| Crystal | System | Functional | Remark | Result |
|---|---|---|---|---|
| the aqueous cleavage of the Si-O bond of Si(CH2CH2CF3)(OH)2-OSiH3 (a cluster model of a low-k film or a silane's monolayer) by OH⁻ | 3 further explicit waters, etchant at 1 mol/L, associative path | ωB97M-V/C-PCM//B3LYP-D4 | this method missed its lab check | Gibbs energy of the reactant complex relative to the separated reactants (25 °C) -9.4 kJ/mol; Gibbs energy of the first transition state relative to the separated reactants (Si-O forms, 25 °C) 39.8 kJ/mol; Gibbs energy of the intermediate relative to the separated reactants (adduct, 25 °C) 19.0 kJ/mol; Gibbs energy of the second transition state relative to the separated reactants (Si-O breaks, 25 °C) 34.1 kJ/mol; Gibbs energy of the product complex relative to the separated reactants (25 °C) -16.7 kJ/mol |
| hydrolysis of the Si–N bond in the silicon nitride cluster model SiF₃-N(SiH₃)₂ by water in aqueous solution | associative route in pure H₂O, 2 explicit waters in addition to the reactants | r2SCAN-D4/SMD//B3LYP-D4 | this method missed its lab check | Gibbs energy of the reactant complex relative to the separated reactants (25 °C) 25.7 kJ/mol; Gibbs energy of the first transition state relative to the separated reactants (Si-O forms, 25 °C) 29.0 kJ/mol; Gibbs energy of the first intermediate relative to the separated reactants (adduct, 25 °C) 0.7 kJ/mol; Gibbs energy of the second transition state relative to the separated reactants (Si-O forms, 25 °C) 36.7 kJ/mol; Gibbs energy of the second intermediate relative to the separated reactants (adduct, 25 °C) 24.6 kJ/mol; Gibbs energy of the third transition state relative to the separated reactants (Si-O breaks and H transfer, 25 °C) 36.1 kJ/mol |
| the aqueous cleavage of the Si-N bond of SiF3-NHSiH3 (a cluster model of silicon nitride) by water | 1 further explicit water, in pure water, associative path | DLPNO-CCSD(T)/CBS//B3LYP-D4 plus ωB97M-V/SMD solvation | this method missed its lab check | Gibbs energy of the reactant complex relative to the separated reactants (25 °C) 19.9 kJ/mol; Gibbs energy of the first transition state relative to the separated reactants (Si-O forms, 25 °C) 22.4 kJ/mol; Gibbs energy of the first intermediate relative to the separated reactants (adduct, 25 °C) 19.0 kJ/mol; Gibbs energy of the second transition state relative to the separated reactants (2 H transfers, 25 °C) 69.8 kJ/mol; Gibbs energy of the second intermediate relative to the separated reactants (adduct, 25 °C) -13.7 kJ/mol; Gibbs energy of the product complex relative to the separated reactants (25 °C) -34.4 kJ/mol |
| water-phase oxidation of Si-H in the SiGe model cluster SiH(GeH₃)₂-H by H₂O₂ with HCl | one-step oxidation by 1 molar preassociated etchant with 3 added explicit waters | ωB97M-V/SMD//B3LYP-D4 | this method missed its lab check | Gibbs energy of the reactant complex relative to the separated reactants (25 °C) 32.7 kJ/mol; Gibbs energy of the product complex relative to the separated reactants (25 °C) -402.0 kJ/mol |
| Ga-N bond breaking by HF(aq) in GaN modeled as a GaF₂(H₂O)-NHGa(OH)₂(H₂O) cluster | microsolvated by 3 extra waters, 1 mol/L etchant, metal binds the entering ligand first | PBE0-D3(BJ)/SMD//B3LYP-D4 | this method missed its lab check; includes the metal's uptake of water; the metal may hold too few waters; forms with a further bridge, which can be much lower, were left out | Gibbs energy of the reactant complex relative to the separated reactants (25 °C) -14.8 kJ/mol; Gibbs energy of the first transition state relative to the separated reactants (Ga-F forms and H transfer, 25 °C) 0.5 kJ/mol; Gibbs energy of the intermediate relative to the separated reactants (with the bond whole and a new group other than water on the metal, 25 °C) -24.4 kJ/mol; Gibbs energy of the second transition state relative to the separated reactants (Ga-N breaks and H transfer, 25 °C) 47.0 kJ/mol; Gibbs energy of the product complex relative to the separated reactants (25 °C) -39.9 kJ/mol |
| Si–Si bond cleavage by water in the Si cluster model SiH(SiH₃)₂-SiH₃ in the aqueous phase | adduct-free direct route in pure H₂O, 2 explicit waters in addition to the reactants | LC-ωPBE-D3(BJ)/SMD//B3LYP-D4 | this method missed its lab check | Gibbs energy of the reactant complex relative to the separated reactants (25 °C) 22.6 kJ/mol; Gibbs energy of the transition state relative to the separated reactants (Si-O forms, Si-Si breaks and H transfer, 25 °C) 166.1 kJ/mol; Gibbs energy of the product complex relative to the separated reactants (25 °C) -19.9 kJ/mol |
| Si–Si bond cleavage in the silicon cluster model SiF₃-SiF₃ by HF in water | microsolvated by 3 extra waters, 1 mol/L etchant, associative route | ωB97M-V/SMD//B3LYP-D4 | this method missed its lab check | Gibbs energy of the reactant complex relative to the separated reactants (25 °C) -6.3 kJ/mol; Gibbs energy of the first transition state relative to the separated reactants (Si-F forms and H transfer, 25 °C) -3.0 kJ/mol; Gibbs energy of the first intermediate relative to the separated reactants (adduct, 25 °C) -35.6 kJ/mol; Gibbs energy of the second intermediate relative to the separated reactants (with the bond broken and a new group on the center, 25 °C) 9.2 kJ/mol; Gibbs energy of the product complex relative to the separated reactants (25 °C) -138.6 kJ/mol |
| rupture of the Si–N linkage of SiF₃–NHSiH₃ (a molecular model of silicon nitride) by H₃PO₄ and H₃O⁺ acting together in water | associative mechanism, 3 additional explicit waters, preformed etchant complex at 1 mol/L | ωB97M-V/SMD//B3LYP-D4 | this method missed its lab check | Gibbs energy of the reactant complex relative to the separated reactants (25 °C) 34.1 kJ/mol; Gibbs energy of the first intermediate relative to the separated reactants (adduct, 25 °C) 22.5 kJ/mol; Gibbs energy of the second transition state relative to the separated reactants (H transfer, 25 °C) 40.3 kJ/mol; Gibbs energy of the second intermediate relative to the separated reactants (adduct, 25 °C) -3.6 kJ/mol; Gibbs energy of the third transition state relative to the separated reactants (Si-O forms and H transfer, 25 °C) 4.9 kJ/mol; Gibbs energy of the third intermediate relative to the separated reactants (adduct, 25 °C) -32.1 kJ/mol |